loss of one H atom from adsorbed CHCCHCCCH to the Ru(10-11) surface, leaving CHCCCHCC* and H* by harmonic transition-state theory on r2SCAN+rVV10//rev-vdW-DF2 (remark: the same calculation in rev-vdW-DF2 missed its lab check on barriers) → log10 of the rate constant of the forward reaction in s⁻¹ at 200 °C 6.6, log10 of the rate constant of the forward reaction in s⁻¹ at 300 °C 7.8, log10 of the rate constant of the forward reaction in s⁻¹ at 400 °C 8.7, log10 of the reverse rate constant in s⁻¹ at 300 °C, per site at unit coverages 5.2
decomposition of adsorbed Mo(C6H6)(CO)2 to adsorbed Mo(CO)2 and adsorbed C6H6 on the Mo(110) surface by harmonic transition-state theory on optB88-vdW//rev-vdW-DF2 (remark: the same calculation in rev-vdW-DF2 missed its lab check on barriers; a much lower path may exist; DFT didn't follow the whole path) → log10 of the rate constant of the forward reaction in s⁻¹ at 200 °C -10.8, log10 of the rate constant of the forward reaction in s⁻¹ at 300 °C -6.6, log10 of the rate constant of the forward reaction in s⁻¹ at 400 °C -3.7, log10 of the reverse rate constant in s⁻¹ at 300 °C, per site at unit coverages -7.7
splitting of chemisorbed AlI3 into adsorbed AlI2 and an iodine adatom on Al-terminated Al3Ti(110) by harmonic transition-state theory on r2SCAN+rVV10//rev-vdW-DF2 (remark: the same calculation in rev-vdW-DF2 missed its lab check on barriers; it probably has a faster way to split) → log10 of the rate constant of the forward reaction in s⁻¹ at 200 °C 12.2, log10 of the rate constant of the forward reaction in s⁻¹ at 300 °C 12.2, log10 of the rate constant of the forward reaction in s⁻¹ at 400 °C 12.2, log10 of the reverse rate constant in s⁻¹ at 300 °C, per site at unit coverages 11.6, log10 of the reaction probability per gas-surface collision at 300 °C 0.0
the reaction CH3C* → CH3* + C* on Rh(111) by harmonic transition-state theory on rev-vdW-DF2 (remark: this method missed its lab check on barriers) → log10 of the rate constant of the forward reaction in s⁻¹ at 200 °C -4.1, log10 of the rate constant of the forward reaction in s⁻¹ at 300 °C -1.0, log10 of the rate constant of the forward reaction in s⁻¹ at 400 °C 1.1, log10 of the reverse rate constant in s⁻¹ at 300 °C, per site at unit coverages 6.0
reaction Si2H6* → 2 SiH3* on Si-terminated C54-TiSi2(111) precovered with 3.7 N(CH3)2 per nm², slab area 1.36 × 10⁻¹⁴ cm² per cell by harmonic transition-state theory on r2SCAN+rVV10//rev-vdW-DF2 (remark: the same calculation in rev-vdW-DF2 missed its lab check on clean surfaces' barriers; an adsorbed state may be short-lived; it may split as it lands; the layer rearranges into a higher form than its reference, and a lower one may exist) → log10 of the rate constant of the forward reaction in s⁻¹ at 200 °C 3.1, log10 of the rate constant of the forward reaction in s⁻¹ at 300 °C 4.4, log10 of the rate constant of the forward reaction in s⁻¹ at 400 °C 5.3
reaction Ni(tmeda)Cl2* + SiH3* → Ni(tmeda)Cl* + SiH3Cl* on Ni/Si-terminated NiSi(111), tmeda: tetramethylethylenediamine by harmonic transition-state theory on r2SCAN+rVV10//rev-vdW-DF2 (remark: the same calculation in rev-vdW-DF2 missed its lab check on barriers; no saddle, as the path falls straight to the products; further bonds break past the saddle) → log₁₀(k1/s⁻¹), forward step, per site with θ = 1 for each adsorbed reactant, T = 200 °C 1.0, log₁₀(k1/s⁻¹), forward step, per site with θ = 1 for each adsorbed reactant, T = 300 °C 2.8, log₁₀(k1/s⁻¹), forward step, per site with θ = 1 for each adsorbed reactant, T = 400 °C 4.1, log10 of the reverse rate constant in s⁻¹ at 300 °C, per site at unit coverages -0.7
elementary step cyclo[CH(O)CH2CH2CHCHCH2CH2CH]* → cyclo[CCH(O)CH2CH2CHCHCH2CH2]* + H* on the Ir(111) surface by harmonic transition-state theory on rev-vdW-DF2 (remark: this method missed its lab check on barriers) → log10 of the rate constant of the forward reaction in s⁻¹ at 200 °C 11.7, log10 of the rate constant of the forward reaction in s⁻¹ at 300 °C 12.0, log10 of the rate constant of the forward reaction in s⁻¹ at 400 °C 12.2, log10 of the reverse rate constant in s⁻¹ at 300 °C, per site at unit coverages 6.3
the reaction cyclo[CCCHCHCH]* → CCHCHCHC* on Al/Ni-terminated NiAl(110) by harmonic transition-state theory on optB88-vdW//rev-vdW-DF2 (remark: the same calculation in rev-vdW-DF2 missed its lab check on barriers) → log10 of the rate constant of the forward reaction in s⁻¹ at 200 °C 6.0, log10 of the rate constant of the forward reaction in s⁻¹ at 300 °C 7.3, log10 of the rate constant of the forward reaction in s⁻¹ at 400 °C 8.1, decadic logarithm of the backward rate coefficient in s⁻¹ at 300 °C 6.5
loss of one H atom from adsorbed CH2CHCHCHCHCH to the Cu(111) surface, leaving CH2CHCHCCHCH* and H* by harmonic transition-state theory on RPBE//rev-vdW-DF2 → log10 of the rate constant of the forward reaction in s⁻¹ at 200 °C 0.7, log10 of the rate constant of the forward reaction in s⁻¹ at 300 °C 2.9, log10 of the rate constant of the forward reaction in s⁻¹ at 400 °C 4.4, log10 of the reverse rate constant in s⁻¹ at 300 °C, per site at unit coverages 7.1